First-principles data

Compound & Space group & System & Theory & Remark & Result \\
\hline
HgZnGeS4 & I-4 & (101) surface & r²SCAN+rVV10 & - & surface formation energy 0.40 J/m² \\
Nb$_{4}$Cu$_{2}$O$_{11}$ & P2$_{1}$ & temperature: 300 & HSE & - & lattice thermal conductivity along the most conductive direction at 300 K from the Boltzmann transport equation with HSE06 2.75 W/mK; isotopically pure mean κ$_{L}$ at 300 K (HSE06, BTE) 2.40 W/mK; relative contribution of four-phonon processes to the scattering of heat-carrying modes at 300 K, from the Boltzmann transport equation with HSE06 9.2 %; phonon mean free path at 50% cumulative lattice thermal conductivity at 300 K (BTE, HSE06) 16.6 nm; BTE-calculated a-axis lattice thermal conductivity κ$_{L}$ at T = 300 K at the HSE06 level 2.54 W/mK; lattice thermal conductivity κ$_{b}$ at 300 K from HSE06 BTE calculations 2.28 W/mK \\
Cu3Mg2TaO6 & P63/mcm & - & r²SCAN+U & - & B$_{0}$ 131 GPa \\
Ge3P5 & C2/m & (10-1) surface & r²SCAN & - & surface formation energy 0.30 J/m² \\
ZrBa$_{6}$O$_{8}$ & Fm$\bar{3}$m & - & r²SCAN+rVV10 & - & mass density 5.61 g cm⁻³; energy relative to competing phases 70 meV/atom; cohesive energy 5.86 eV/atom \\
chalcopyrite CuBSe2 & I-42d & - & r²SCAN & - & high-frequency dielectric constant ε$_{∞}$ (r2SCAN) 8.83 \\
ZrTeSe2 & P21/m & temperature: 300 & Boltzmann equation in r²SCAN+rVV10 & without scattering by electrons & r2SCAN BTE lattice thermal conductivity at 300 K, averaged over x, y and z 4.30 W/mK; smallest eigenvalue of the κ$_{L}$ tensor at 300 K (r2SCAN-BTE) 1.07 W/mK; lattice thermal conductivity anisotropy ratio κ$_{max}$/κ$_{min}$ at 300 K (BTE, r2SCAN) 6.82 \\
magnesium chromite (MgCr$_{2}$O$_{4}$) & Fd$\bar{3}$m & temperature: 300 & Boltzmann equation in r²SCAN+U & without scattering by spins & average lattice thermal conductivity at 300 K from the Boltzmann transport equation with r2SCAN+U 58.14 W/mK; smallest eigenvalue of the κ$_{lat}$ tensor (r2SCAN+U, T = 300 K) 58.1 W/mK; ratio of maximum to minimum directional lattice thermal conductivity at 300 K from the Boltzmann transport equation with r2SCAN+U 1.00 \\
Ta$_{2}$Cu$_{2}$TeSe$_{3}$ & P3m1 & - & r²SCAN & - & mass density 9.02 g cm⁻³; energy relative to competing phases 135 meV/atom; cohesive energy 4.68 eV/atom \\
CsRbLuGaO4 & Pca21 & - & r²SCANh & - & calculated direct band gap 4.78 eV; mass density 5.70 g cm⁻³; energy relative to competing phases 45 meV/atom \\
BeTaB & I$\bar{4}$m2 & - & r²SCAN & - & shear modulus 235 GPa; Young's modulus of elasticity 539 GPa \\
ZnGa3 & Pm-3m & - & r²SCAN & - & cell volume per atom 16.9 Å³/atom \\